Simulation summary

Calculations on In3 Rh3 Sn1 [R-3m] with r2SCAN yield a DOS at the Fermi level (SOC included) of 0.44 per eV per atom.

With r2SCAN, we obtain for Na6CdSn2 [C2/m] a DOS at the Fermi level (SOC included) of 0.05 per eV per atom.

With r2SCAN, we obtain for Cu2 Pt3 Sr1 [P6/mmm] a DOS at the Fermi level (SOC included) of 0.50 per eV per atom.

Calculations on Au6 Ca5 Ga4 [Cm] with r2SCAN yield a DOS at the Fermi level (SOC included) of 0.46 per eV per atom.

With r2SCAN, we obtain for Al1 Hf1 Ru1 [P-62m] a DOS at the Fermi level (SOC included) of 0.64 per eV per atom and a cohesive energy including spin-orbit coupling of 5.91 eV atom⁻¹.

Calculations on V3W5 [P4/mmm] with r2SCAN yield a DOS at the Fermi level (SOC included) of 0.48 per eV per atom and a cohesive energy including spin-orbit coupling of 6.57 eV atom⁻¹.

Calculations on Al2 Mn2 Rh2 Ta1 Ti1 [P-4m2] with r2SCAN yield a DOS at the Fermi level (SOC included) of 0.05 per eV per atom and a cohesive energy including spin-orbit coupling of 5.13 eV atom⁻¹.

Calculations on Bi2 Fe1 Hf4 [I4/mcm] with r2SCAN yield a DOS at the Fermi level (SOC included) of 0.56 per eV per atom.

Calculations on Ba1 Ca1 Pt1 Sr2 [P4/mmm] with r2SCAN yield a DOS at the Fermi level (SOC included) of 0.67 per eV per atom.

With r2SCAN, we obtain for Ga2 Sn1 Y2 [P4/mbm] a DOS at the Fermi level (SOC included) of 0.32 per eV per atom.

With r2SCAN, we obtain for Ir1 Ni5 V2 [Pbam] a DOS at the Fermi level (SOC included) of 0.88 per eV per atom and a cohesive energy including spin-orbit coupling of 5.06 eV atom⁻¹.

With r2SCAN+rVV10, we obtain for Bi1 Sb2 [C2/m] a DOS at the Fermi level (SOC included) of 0.05 per eV per atom.

Calculations on Ir2 Rh1 Sr2 [Immm] with r2SCAN yield a DOS at the Fermi level (SOC included) of 0.51 per eV per atom.

With r2SCAN+rVV10, we obtain for Tl3USe3 [P21/m] a DOS at the Fermi level (SOC included) of 0.31 per eV per atom.

Calculations on Ag5Si2Te7 [Cc] with r2SCAN+rVV10 yield a DOS at the Fermi level (SOC included) of 0.34 per eV per atom.

With r2SCAN, we obtain for Bi1 Ni6 Y12 [Im-3] a DOS at the Fermi level (SOC included) of 0.88 per eV per atom.

Calculations on O6 Pt3 Sc1 [Cmmm] with r2SCAN yield a DOS at the Fermi level (SOC included) of 0.27 per eV per atom and a cohesive energy including spin-orbit coupling of 4.98 eV atom⁻¹.

With r2SCAN+rVV10, we obtain for Hf1 Te2 [P6<sub>3</sub>mc] a DOS at the Fermi level (SOC included) of 0.22 per eV per atom.

With r2SCAN, we obtain for Mg1 O6 Pt1 Ra2 [Fm-3m] a DOS at the Fermi level (SOC included) of 0.23 per eV per atom.

With r2SCAN+rVV10, we obtain for Se5 Ta1 [Cmcm] a DOS at the Fermi level (SOC included) of 0.24 per eV per atom.

With r2SCAN, we obtain for Ba3 O9 Sb2 Sc1 [P-3m1] a DOS at the Fermi level (SOC included) of 0.11 per eV per atom.

With r2SCAN+U, we obtain for Fe2 O6 Pt1 [Pnnm] a DOS at the Fermi level (SOC included) of 0.31 per eV per atom.

With r2SCAN, we obtain for Cr1 Ga3 Pt12 [P4/mmm] a DOS at the Fermi level (SOC included) of 0.85 per eV per atom.

Calculations on Ga5 Ta6 [P6<sub>3</sub>/mmc] with r2SCAN yield a DOS at the Fermi level (SOC included) of 0.48 per eV per atom.

Calculations on Hf1 Li4 Pu3 S8 [R-3m] with r2SCAN yield a DOS at the Fermi level (SOC included) of 0.71 per eV per atom.

Calculations on Al2 Pd1 Pt1 Zr2 [P-6m2] with r2SCAN yield a DOS at the Fermi level (SOC included) of 0.57 per eV per atom.

Calculations on Ce5Am2O13 [R3m] with r2SCAN yield a DOS at the Fermi level (SOC included) of 0.36 per eV per atom.

Calculations on Au2 Ba3 [R-3c] with r2SCAN yield a DOS at the Fermi level (SOC included) of 0.69 per eV per atom.

With r2SCAN, we obtain for AcTcPO [P4/nmm] a DOS at the Fermi level (SOC included) of 0.50 per eV per atom.

Calculations on Pt13 Zn3 [Amm2] with r2SCAN yield a DOS at the Fermi level (SOC included) of 0.90 per eV per atom and a cohesive energy including spin-orbit coupling of 4.70 eV atom⁻¹.

With r2SCAN, we obtain for L12 Pd<sub>3</sub>Pb a DOS at the Fermi level (SOC included) of 0.15 per eV per atom.

Calculations on InSn3 [I4/mmm] with r2SCAN yield a DOS at the Fermi level (SOC included) of 0.43 per eV per atom.